Compound  System  Method  Remark  Result
reduced-density amorphous InGaZnO4 (ρ = 4.75 g cm⁻³)  Ga atom (neighbours O at 1.92, 1.94, 1.99 and 1.99 Å; H at 1.66 Å; nearest metal Zn at 2.71 Å; 1.66 Å from the defect) at an O vacancy holding one H (charge -1; as H on metal; the missing O was bonded to 1 In, 1 Ga and 2 Zn; nearest metals Zn at 1.7 Å, Ga at 2.0 Å, Zn at 2.3 Å, In at 2.5 Å and Zn at 3.2 Å)  HSE06 on r²SCAN geometries  such values missed their lab check; a learned potential made the glass; it may ionize in a larger cell; metals trap two of the electrons, and in HSE06 such forms are almost never as stable as charge +1  gallium-71 quadrupolar coupling C_Q 14.0 MHz; asymmetry parameter of the nuclear quadrupole interaction 0.41
a-In–Ga–Zn–O with cation ratio In:Ga:Zn = 2:1:2  Ga atom (bonded to 4 O; 2.45 Å from the defect) at interstitial H (charge -1; as a hydroxyl; nearest metals Zn at 2.3 Å, Ga at 2.5 Å, Ga at 2.5 Å, Zn at 2.6 Å and Zn at 2.8 Å)  r2SCAN  such values missed their lab check; a learned potential made the glass; metals trap two of the electrons, and in HSE06 such forms are almost never as stable as charge +1  gallium-71 quadrupolar coupling C_Q 12.8 MHz; asymmetry parameter of the nuclear quadrupole interaction 0.32
amorphous In-Ga-Zn oxide (In:Ga:Zn = 1:3:2)  Ga atom (bonded to 4 O; 3.59 Å from the defect) at interstitial H (charge -1; as H on metal; nearest metals Ga at 1.6 Å, Zn at 1.8 Å, Ga at 3.0 Å, Ga at 3.3 Å and Zn at 3.4 Å)  HSE06 on r²SCAN geometries  such values missed their lab check; a learned potential made the glass; usually not the lowest form at this charge  gallium-71 quadrupolar coupling C_Q -20.6 MHz
a-Ga2O3  Ga atom (bonded to 4 O; 3.69 Å from the defect) at an O vacancy (charge +2; the missing O was bonded to 3 Ga; nearest metals Ga at 2.1 Å, Ga at 2.4 Å, Ga at 3.0 Å, Ga at 3.2 Å and Ga at 3.5 Å)  LAK on r²SCAN geometries  such values missed their lab check; a learned potential made the glass; the structure isn't a minimum in HSE06; includes a lasting rearrangement of the glass; the sign means little, as η is near 1  gallium-71 quadrupolar coupling C_Q -15.6 MHz
a-In–Ga–Zn–O with cation ratio In:Ga:Zn = 2:2:1  Ga atom (bonded to 4 O at 1.84 to 1.95 Å), quenched, defect-free, sample ID 7  HSE06 on r²SCAN geometries  such values missed their lab check; a learned potential made the glass  gallium-71 quadrupolar coupling C_Q 18.6 MHz
a-In–Ga–Zn–O with cation ratio In:Ga:Zn = 2:1:1  Ga atom (bonded to 4 O and 1 H; to 4 O without the defect; 1.78 Å from the defect) at an O vacancy holding two H (charge +2; as one H on metal and a hydroxyl; the missing O was bonded to 2 Ga and 1 Zn; nearest metals Ga at 1.8 Å, Ga at 1.9 Å, Zn at 2.1 Å, Ga at 2.5 Å and Ga at 3.7 Å)  LAK on r²SCAN geometries  such values missed their lab check; a learned potential made the glass  gallium-71 quadrupolar coupling C_Q 18.0 MHz
a-InGaO (In:Ga = 1:2)  Ga atom (bonded to 5 O at 1.80 to 2.34 Å), quenched, defect-free, sample ID 2  r2SCAN  such values missed their lab check; a learned potential made the glass; the sign means little, as η is near 1  gallium-71 quadrupolar coupling C_Q -23.8 MHz; asymmetry parameter of the nuclear quadrupole interaction 0.99
a-In–Ga–Zn–O with cation ratio In:Ga:Zn = 1:3:6  Ga atom (bonded to 4 O; to 5 O without the defect; 2.31 Å from the defect) at an O vacancy holding one H (charge +1; as H on metal; the missing O was bonded to 2 Ga and 1 Zn; nearest metals Ga at 1.8 Å, Zn at 2.3 Å, Ga at 2.3 Å, Zn at 3.1 Å and Ga at 3.1 Å)  HSE06 on r²SCAN geometries  such values missed their lab check; a learned potential made the glass  gallium-71 quadrupolar coupling C_Q 23.9 MHz
amorphous In-Ga-Zn oxide (In:Ga:Zn = 1:2:1)  Ga atom (bonded to 4 O at 1.79 to 1.90 Å) (the lower in coupling of 2 such), defect-free, quenched sample 1  LAK on r²SCAN geometries  such values missed their lab check; a learned potential made the glass; the sign means little, as η is near 1  gallium-71 quadrupolar coupling C_Q 17.7 MHz
a-GaZnO (Ga:Zn = 1:1)  Ga atom (with a share of the trapped electrons; neighbours O at 1.82, 1.89 and 1.90 Å; nearest metal Zn at 2.41 Å; 2.09 Å from the defect) at an O vacancy holding one H (charge -1; as H on metal; the missing O was bonded to 2 Ga and 2 Zn; nearest metals Zn at 1.9 Å, Ga at 2.1 Å, Ga at 2.1 Å, Zn at 2.2 Å and Zn at 3.2 Å)  HSE06 on r²SCAN geometries  such values missed their lab check; a learned potential made the glass; metals trap two of the electrons, and in HSE06 such forms are almost never as stable as charge +1; the sign means little, as η is near 1  gallium-71 quadrupolar coupling C_Q -16.7 MHz; asymmetry parameter of the nuclear quadrupole interaction 0.89
a-InGaO (In:Ga = 1:5)  Ga atom (bonded to 5 O at 1.85 to 2.07 Å) (the higher in coupling of 2 such), quenched, defect-free, sample ID 1  HSE06 on r²SCAN geometries  such values missed their lab check; a learned potential made the glass  gallium-71 quadrupolar coupling C_Q -22.2 MHz